Computed values

Ac1 Al1 O4 Sr1 in I4mm, tetragonal
functional: DFT (PBEsol)
density: 7.35 g/cm³